First-principles data

Within DFT (r2SCAN), the (31-2) surface of ScZr3N5 [Cm] is found to have an E_surf of 1.33 J/m^2.

Within DFT (r2SCAN), the (31-1) surface of boron carbide [Cm] (remark: may be polar) is found to have an E_surf of 3.23 J/m^2.

Within DFT-LDA, the (11-23) surface of Zr2W3Re [R-3m] is found to have an E_surf of 3.29 J/m^2.

Within DFT (r2SCAN), the (106) surface of BaSr2AgCdS3F3 [P-4m2] (remark: may be polar) is found to have an E_surf of 0.59 J/m^2.

The (110) surface of B2 HfCo was studied in DFT (r2SCAN), where its E_surf equals 2.24 J/m^2.

Within DFT (r2SCAN), the (0001) surface of Zr3N2Cl2 [P63/mmc] is found to have an E_surf of 0.01 J/m^2.

Within DFT (r2SCAN), the (001) surface of CsTa9GaTe4 [P4/mmm] is found to have an E_surf of 0.21 J/m^2.

Within DFT (r2SCAN), the (010) surface of Cs24Sn7As2Te23 [P1] is found to have an E_surf of 0.18 J/m^2.